molecular O₂ at an interstitial site in a-InGaZnO₄ with a reduced density of 4.75 g/cm³, q = 0, molecular O₂ (S = 1), no metal–O bonds
functional: r2SCAN
remark: a learned potential made the glass
r(O–O): 1.205 Å
maximum harmonic wavenumber ν̃_max of the defect atoms, host held fixed: 1611 cm-1
average partial charge of that oxygen from Bader analysis: -0.01 e